DFT results

## bare Ru(0001) slab, reaction Ru(acac)2(CO)2 → Ru(acac)2(CO)* + CO* (Ru(acac)2(CO)2 = bis(acetylacetonato)dicarbonylruthenium) at a full inhibitor layer of acetylacetone (enol) (bound by Hacac → C5H7O2* + ½ H2; 2.5 per nm²), surface cell area 1.57 nm², p = 10 Pa
transition-state theory on r2SCAN+rVV10 results
remark: not checked against measurements; a higher saddle may lie on the way; from a constrained structure, not a true saddle; other bonds change too; the product can fall back, so it assumes a further step that takes 1 s; with estimated vibrations
lg(r_net / s⁻¹) per site, competing pathways excluded, T = 150 °C: -16.8
lg(r_net / s⁻¹) per site, competing pathways excluded, T = 250 °C: -16.5
lg(r_net / s⁻¹) per site, competing pathways excluded, T = 350 °C: -16.4

## pristine (100) surface of TiN, reaction [C4H10N]* + MoCl5 → Cl* + [C4H10N]MoCl4* at a full inhibitor layer of butylamine (bound by BuNH2 → C4H10N* + ½ H2; 5.6 per nm²), less one molecule per cell,, surface cell area 1.78 nm², p = 10 Pa
transition-state theory on rev-vdW-DF2//r2SCAN+rVV10 results
remark: not checked against measurements; from a constrained structure, not a true saddle; in the adsorbed product the ligand only bridges to the surface; no saddle was found; the product can fall back, so it assumes a further step that takes 1 s; the separated products may be too high; with estimated vibrations
lg(r_net / s⁻¹) per site, competing pathways excluded, T = 250 °C: -1.9
lg(r_net / s⁻¹) per site, competing pathways excluded, T = 400 °C: -1.5
lg(r_net / s⁻¹) per site, competing pathways excluded, T = 550 °C: -1.9

## amorphous HfO2 surface bearing 6.7 OH groups per nm², reaction C4H11O3Si* + H* → C4H10 + H2O3Si* at a full inhibitor layer of butyltrihydroxysilane (bound by Si(nBu)(OH)3 + OH* → SiC4H11O3* + H2O; 4.2 per nm²), cell footprint 1.19 nm²
transition-state theory on rev-vdW-DF2//r2SCAN+rVV10 results
remark: r2SCAN+rVV10 missed its lab check on layers' densities and losses; a higher saddle may lie on the way; one patch of a glass that a learned potential made; other bonds change too; with estimated vibrations
log10 of the forward reaction rate constant in s⁻¹, T = 250 °C: -12.0

## amorphous SiO2 surface bearing 4.1 OH groups per nm², reaction O-H* + RuCpEt(CO)2 → O-Ru(C5H5)(CO)2* + C2H6 (RuCpEt(CO)2 = dicarbonyl(cyclopentadienyl)(ethyl)ruthenium) at a full inhibitor layer of acetic acid (bound by AcOH + OH* → C2H3O2* + H2O; 3.4 per nm²), less one molecule per cell,, surface cell area 1.45 nm², p = 10 Pa
transition-state theory on r2SCAN+rVV10 results
remark: not checked against measurements; one patch of a glass that a learned potential made; the slab has a lower form; with estimated vibrations
log10 of the attempt frequency for reaction from the adsorbed state in s⁻¹ at 250 °C: 12.9
log10 of the rate constant from the adsorbed state in s⁻¹ at 250 °C: -2.5

## a-Si3N4 with 4.3 F/nm² and 4.3 NH/nm², reaction Hf(OtBu)4 → Hf(OtBu)3* + OtBu* (opening one of the surface's Si-N bonds; Hf(OtBu)4 = tetrakis(tert-butoxo)hafnium), surface cell area 1.16 nm², p = 10 Pa
transition-state theory on r2SCAN+rVV10 results
remark: this method missed its lab check on sticking probabilities; a higher saddle may lie on the way; crowded by its periodic images; its edge-sharing tetrahedra may be unusually reactive; one patch of a glass that a learned potential made; the slab has a lower form; with estimated vibrations
log10 of the attempt frequency for reaction from the adsorbed state in s⁻¹ at 250 °C: 11.3
log10 of the rate constant from the adsorbed state in s⁻¹ at 250 °C: 5.7

## disordered RuO2 adlayer on Ru(0001) with surface OH coverage of 3.8 per nm² (model of native RuOx on Ru), reaction O-H* + Ru(EtCp)2 → O-Ru(EtCp)* + EtCpH (Ru(EtCp)2 = bis(ethylcyclopentadienyl)ruthenium) at a full inhibitor layer of bis(dimethylamino)dimethylsilane (bound by SiMe2(NMe2)2 + H* → SiC4H12N* + C2H7N; 1.9 per nm²), less one molecule per cell,, surface cell area 1.57 nm², p = 10 Pa
transition-state theory on optB88-vdW//r2SCAN+rVV10 results
remark: not checked against measurements; its electronic state is in doubt; one patch of a glass that a learned potential made; with estimated vibrations
lg(r_net / s⁻¹) per site, competing pathways excluded, T = 150 °C: -5.9
lg(r_net / s⁻¹) per site, competing pathways excluded, T = 250 °C: -5.1
lg(r_net / s⁻¹) per site, competing pathways excluded, T = 350 °C: -4.5

## amorphous WO3 slab with a surface OH density of 4.1 per nm², modeling the native oxide on tungsten, reaction O-H* + MoO2Cl2 → O-MoO2Cl* + HCl at a full inhibitor layer of trimethoxy(propyl)silane (bound by Si(nPr)(OMe)3 + H* → SiC5H13O2* + CH4O; 2.0 per nm²), less one molecule per cell,, surface cell area 1.46 nm², p = 10 Pa
transition-state theory on ωB97M-V//r2SCAN+rVV10 results
remark: not checked against measurements; from a constrained structure, not a true saddle; one patch of a glass that a learned potential made; with estimated vibrations
Arrhenius activation energy of the reaction from the adsorbed state at 400 °C: 0.52 eV
log10 of the rate constant from the adsorbed state in s⁻¹ at 400 °C: 9.4
base-10 logarithm of the reverse rate coefficient in s⁻¹ at 400 °C: 10.8
log10 of the reaction probability per impingement at T = 400 °C: -4.0

## bare Cu(100), reaction Hf(NMe2)4 → Hf(NMe2)3* + NMe2* (Hf(NMe2)4 = tetrakis(dimethylamido)hafnium) at a full inhibitor layer of aniline (bound by aniline → C6H6N* + ½ H2; 3.9 per nm²), 1.01 nm² cell, gas at 10 Pa
transition-state theory on optB88-vdW//r2SCAN+rVV10 results
remark: not checked against measurements; a higher saddle may lie on the way; a lower path may exist; an unconfirmed saddle; the inhibitors move aside, over an unknown barrier; the product can fall back, so it assumes a further step that takes 1 s; with estimated vibrations
lg(r_net / s⁻¹) per site, competing pathways excluded, T = 150 °C: -29.1
lg(r_net / s⁻¹) per site, competing pathways excluded, T = 250 °C: -26.3
lg(r_net / s⁻¹) per site, competing pathways excluded, T = 350 °C: -25.0

## clean a-Al2O3 surface, reaction Mo(PhEt)2 → Mo(PhEt)* + PhEt (Mo(PhEt)2 = bis(ethylbenzene)molybdenum), surface cell area 1.11 nm², p = 10 Pa
transition-state theory on rev-vdW-DF2//r2SCAN+rVV10 results
remark: this method missed its lab check on sticking probabilities; a lower path may exist; crowded by its periodic images; from a constrained structure, not a true saddle; includes a rearrangement of the surface; one patch of a glass that a learned potential made; with estimated vibrations
lg(r_net / s⁻¹) per site, competing pathways excluded, T = 150 °C: -5.1
lg(r_net / s⁻¹) per site, competing pathways excluded, T = 250 °C: -2.9
lg(r_net / s⁻¹) per site, competing pathways excluded, T = 350 °C: -3.0
lg(r_net / s⁻¹) per site, competing pathways excluded, T = 450 °C: -3.1

## bare Ir(111), reaction Hf(NMe2)4 → C8H23HfN4* + H* (by C-H scission; Hf(NMe2)4 = tetrakis(dimethylamido)hafnium) at a full inhibitor layer of aniline (bound by aniline → aniline*; 1.3 per nm²), 1.59 nm² cell
r2SCAN+rVV10 results
remark: not checked against measurements; an unconfirmed saddle
apparent barrier (transition state vs. separated reactants): -0.77 eV
transition-state energy relative to the adsorbed state: 0.59 eV
ΔE_TS, inhibited minus uninhibited surface, each at its best site: 2.71 eV

## bare Co(0001) versus amorphous SiO2 with 4.1 OH per nm², initial uptake of dicarbonyl(cyclopentadienyl)(ethyl)ruthenium with no inhibitor, precursor at 10 Pa
transition-state theory on r2SCAN+rVV10 (no better than guessing on published processes) results
remark: this method missed its lab check on sticking probabilities; first steps on ideal surfaces, not a film's selectivity; one patch of a glass that a learned potential made; the slab has a lower form; this approach missed its lab check on selectivity; uptake on Co(0001) may be too high; uptake on SiO2 is rough
decadic logarithm of the uptake rate ratio r(Co(0001))/r(SiO2) at 150 °C: 6.3
decadic logarithm of the uptake rate ratio r(Co(0001))/r(SiO2) at 250 °C: 6.1
decadic logarithm of the uptake rate ratio r(Co(0001))/r(SiO2) at 350 °C: 5.9

## amorphous MoO3 with 4.1 OH per nm² (a model of molybdenum's native oxide), carrying the product of O-H* + Ru(tmm)(CO)3 → O-Ru(CO)3(tmm·H)*, H2 adsorbed, surface cell area 1.46 nm², p = 10 Pa
transition-state theory on rev-vdW-DF2//r2SCAN+rVV10 results
remark: not checked against measurements; one patch of a glass that a learned potential made
log10 θ_eq of the intact molecule at 250 °C, neglecting reactions: -6.0

## bare Mo(110) slab, reaction AlCl3 → AlCl2* + Cl* at a full inhibitor layer of (dimethylamino)trimethylsilane (bound by SiMe3(NMe2) → SiC5H14N* + ½ H2; 2.0 per nm²), surface cell area 1.54 nm², p = 10 Pa
transition-state theory on optB88-vdW//r2SCAN+rVV10 results
remark: not checked against measurements; a higher saddle may lie on the way; other bonds change too; the inhibitors move aside, over an unknown barrier; with estimated vibrations
base-10 logarithm of the reverse rate coefficient in s⁻¹ at 250 °C: 7.3

## bare Pt(111) slab, reaction MoO2Cl2 → MoO2Cl* + Cl* at a full inhibitor layer of pyridine (bound by pyridine → C5H4N* + ½ H2; 4.2 per nm²), surface cell area 1.67 nm², p = 10 Pa
transition-state theory on optB88-vdW//r2SCAN+rVV10 results
remark: not checked against measurements; from a constrained structure, not a true saddle; the adsorbed precursor is ionized, so this holds only at about one per cell; the inhibitors move aside, over an unknown barrier; the product can fall back, so it assumes a further step that takes 1 s; the top may be a constrained point on the way into the layer; with estimated vibrations
lg(r_net / s⁻¹) per site, competing pathways excluded, T = 250 °C: -8.7
lg(r_net / s⁻¹) per site, competing pathways excluded, T = 400 °C: -9.7
lg(r_net / s⁻¹) per site, competing pathways excluded, T = 550 °C: -10.3

## bare W(110) slab, MoCl5 adsorbed on a full inhibitor layer of imidazole (bound by imidazole → C3H3N2* + ½ H2; 6.1 per nm²), less one molecule per cell,, surface cell area 1.48 nm², p = 10 Pa
transition-state theory on rev-vdW-DF2//r2SCAN+rVV10 results
remark: not checked against measurements; each molecule is taken to wait as the bound ion; the adsorbed precursor is ionized, so this holds only at about one per cell; the inhibitors move aside, over an unknown barrier; with estimated vibrations
log10 θ_eq of the intact molecule at 400 °C, neglecting reactions: 0.0

## bare cubic TaN(100), distorted, reaction RuCpEt(CO)2 → Ru(C5H5)(CO)2* + Et* (RuCpEt(CO)2 = dicarbonyl(cyclopentadienyl)(ethyl)ruthenium), 1.54 nm² cell
r2SCAN+rVV10 results
remark: a structure isn't fully relaxed; the ideal slab's distortion is peculiar to this cell
q_Bader of the reacting Ru atom at the transition state: 0.76 e
q_Bader of the reacting C atom at the transition state: -0.42 e